Computed values

Calculations on SrYZn2Ga2 (11-20) (P-3m1, #164) (6.7 Å thick film) with HISS yield a theoretical energy gap of 0.00 eV.
Calculations on Ga4S4TeSe (Imm2) with HSE06 hybrid DFT yield a density of 3.966 g cm⁻³, a mean Te–neighbor distance (2 nearest neighbors) of 2.553 Å and a mean Se–neighbor distance (2 nearest neighbors) of 2.356 Å.
Calculations on Ti2CrRh (110) (P4/mmm, #123) (4.2 Å thick film) with r2SCAN meta-GGA yield an average nearest-neighbor distance of 2.405 Å, a slab thickness d between the centres of the outermost atoms of 2.368 Å and a minimum atomic pair distance r_min of 2.356 Å.
With PBEsol+DMFT, we obtain for a neutral Mg vacancy (site 2 of 2) in Mg3MnO4 (Cmmm) (32-atom cell) a maximum long-time d-shell magnetic moment in the paramagnetic phase of 4.830 Bohr magnetons and a largest instantaneous d-electron local moment of 4.846 Bohr magnetons.
With r2SCAN meta-GGA, we obtain for a neutral Sn vacancy (12-fold site) in LaRhSn5 (P4/mmm) (28-atom cell) a mean outward relaxation of the nearest neighbours around the defect of -0.067 Å and a largest host-atom relaxation distance of 0.116 Å.
Calculations on a neutral Mn-on-Co antisite (next to 4 B, 7 Co and 4 Mn) in MnCo3B2 (Fmm2) (36-atom cell, from the pure elements) with GGA-PBEsol yield an E_f of -0.15 eV.
Calculations on a Na dopant on an In site (Na_In) in CrVO4-type InVO4 (1/6 substitution) with r2SCAN meta-GGA yield a substitution energy of 4.55 eV.
With BEEF-vdW, we obtain for the (010) surface of Hf2N2O (P21/m) (3.4 Å film) (remark: doubtful: it includes the strain energy of another functional's geometry) an E_surf of 1.31 J/m^2.
With r2SCAN+D3(BJ)-ATM, we obtain for ScCuSeS (Cm, #8) a volume per atom of 19.1 Å³/atom.
Calculations on Zr2MoGe2 (101) (P4/mbm, #127) (9.9 Å thick film) with GGA-PBEsol yield a vacuum work function of 3.83 eV.
With MS-B86bl, we obtain for a 2D form of Sn2PtS5Se (Cm, #8) (1 ML) a theoretical energy gap of 1.73 eV.
Calculations on the (100) surface of BaPt2As2 (I4/mmm) (8.9 Å film) with HSEsol (remark: doubtful) yield a N(E) within ~0.2 eV of E_F of 0.210 states/eV per atom.
With GGA-PBEsol, we obtain for a neutral missing Al atom (V_Al) (site 1 of 2) in LaY5Al4 (P4/mmm, #123) (40-site supercell) a N(E) within ~0.4 eV of E_F of 0.710 states/eV per atom.
Calculations on the (010) surface of TlCNS (Pbcm) (10.0 Å film) with TM (remark: doubtful: it includes the strain energy of another functional's geometry) yield an E_surf of 0.22 J/m^2.
With r2SCAN+SOC, we obtain for Zr3Pt2PdZn3 (10-10) (P-62m, #189) (12.4 Å thick film) a vacuum work function of 4.09 eV.
With GGA-PBEsol, we obtain for Ni3PtAg2Cu2Al8 (Fmm2) an E_form of -0.32 eV atom⁻¹.
Calculations on a neutral Y-on-Zr antisite (Y_Zr) in YZr2Cu9 (R-3m, #166) (36-site supercell) with AM05 yield a N(E) within ~0.4 eV of E_F of 0.720 states/eV per atom.
Calculations on a Sb dopant on a Nb site (Sb_Nb) (site 2 of 3) in Nb3WSeTe7 (Cm, #8) (1/9 substitution) with BEEF-vdW (remark: doubtful: it includes the strain energy of another functional's geometry) yield a substitution energy of 2.81 eV.
With HSE06 hybrid DFT, we obtain for a Ca dopant on a Cd site (Ca_Cd) in CdAs2 (I4122, #98) (1/16 substitution) a substitution energy of -1.61 eV.
With DFT-LDA, we obtain for RbKC2O2 (Cmcm, #63) (remark: doubtful: it includes the strain energy of another functional's geometry) an E_form of -0.96 eV atom⁻¹.
With SevenNet-l3i5 (machine-learned potential), we obtain for In2GaAlAs4 (Amm2, #38) an E_form of -0.32 eV atom⁻¹.
With HSE06 hybrid DFT, we obtain for Zr4TeSe3 (Pmm2, #25) a B_0 of 121 GPa.
With HSE06 hybrid DFT, we obtain for NbIrCo4 (F-43m) (remark: doubtful: the run may have ended in a false, metastable or unconverged electronic or spin state) a N(E) within ~0.4 eV of E_F of 0.439 states/eV per atom and a spin polarization near the Fermi level of -65.52 %.
Calculations on SrMg4 (110) (I4/m, #87) (15.2 Å thick film) with rev-vdW-DF2 yield a vacuum work function of 3.90 eV.
Calculations on RuPdGa2 (110) (Fm-3m, #225) (4.3 Å thick film) with BEEF-vdW yield a theoretical energy gap of 0.00 eV.
Calculations on Rh2WO6 (P42/mnm, #136) with HSE06 hybrid DFT yield a N(E) within ~0.4 eV of E_F of 0.004 states/eV per atom.
Calculations on CaLa5 (P4/mmm) with HSE06 hybrid DFT yield a theoretical energy gap of 0.00 eV.
Calculations on a neutral He interstitial (He_i) in Ca4PAsBr2 (P2/m, #10) (32-site supercell) with HSE06 hybrid DFT yield a theoretical largest E_g near the Fermi energy of 2.248 eV and a theoretical E_gap (HOMO-LUMO) of 2.248 eV.
With MACE-MPA-0 (machine-learned potential), we obtain for a Pb dopant on a Cu site (Pb_Cu) (site 2 of 2) in monoclinic Cu2SnS3 (1/12 substitution) a substitution energy of 0.86 eV.
With HISS, we obtain for the (010) surface of SnGeSeTe (R3m) (10.4 Å film) (remark: doubtful: it includes the strain energy of another functional's geometry) an E_surf of 0.26 J/m^2.
Calculations on InNbO4 (001) (P2/c, #13) (10.3 Å thick film) with HSE06 hybrid DFT yield an ionization potential (IP) of 7.82 eV.
Calculations on a neutral Al-on-Mo antisite (Al_Mo) in Sr2MoAlO6 (Fm-3m, #225) (40-site supercell) with HSE06 hybrid DFT yield a N(E) within ~0.4 eV of E_F of 0.106 states/eV per atom, a spin polarization near the Fermi level of 84.76 %, a net spin magnetic moment per cell of 1 Bohr magnetons and a largest atomic spin magnetic moment of 0.230 Bohr magnetons.